{"formula": "As₂Te₃", "case": "sheet", "xc": "optPBE-vdW", "electron affinity [eV]": 4.44}
{"formula": "Rb₂N₃I(100) surface", "sg": "P4/mbm, tetragonal", "case": "t_film = 12.4 Å", "xc": "DFT-r2SCAN", "electron affinity [eV]": 0.94}
{"formula": "GeSi₂(001) surface", "sg": "Pmna, orthorhombic", "case": "slab thickness 5.5 Å, H-passivated", "xc": "DFT-r2SCAN", "electron affinity [eV]": 3.19}
{"formula": "YSeO3F", "sg": "P21/m", "case": "(010) surface, 7.0 Å film", "xc": "r²SCAN+D3(BJ)-ATM", "electron affinity [eV]": 2.18}
{"formula": "CdPb₄S₅(100) surface", "sg": "I4/m, tetragonal", "case": "t_film = 9.2 Å", "xc": "DFT-PBEsol", "electron affinity [eV]": 3.50}
{"formula": "TiSe", "sg": "Pnma", "case": "(110) surface, 4.5 Å film", "xc": "DFT-PBEsol", "electron affinity [eV]": 4.05}
{"formula": "Mn₂Rb₃Br₇(100) surface", "sg": "I4/mmm, tetragonal", "case": "t_film = 7.9 Å", "xc": "DFT (LDA)", "remark": "not the ground state", "electron affinity [eV]": 3.76}
{"formula": "RhAgRb₂Cl₆", "case": "(10-10) film, ~12 Å thick, indexed on the ordered crystal's axes", "xc": "DFT-HSE06", "electron affinity [eV]": 2.95}
{"formula": "LaBS₃(100) surface", "sg": "P2₁/m, monoclinic", "case": "t_film = 20.1 Å", "xc": "LAK", "electron affinity [eV]": 3.82}
{"formula": "cubic Mg₂Si(111) surface", "case": "t_film = 11.0 Å", "xc": "HSE06@PBE", "electron affinity [eV]": 2.57}
{"formula": "SnCdSCl₂", "sg": "Cmcm, orthorhombic", "case": "sheet, 2 layers thick", "xc": "HSE12s", "electron affinity [eV]": 2.87}
{"formula": "Cu₂Y₂O₅(010) surface", "sg": "C2/m, monoclinic", "case": "t_film = 7.8 Å", "xc": "DFT-r2SCAN", "electron affinity [eV]": 4.26}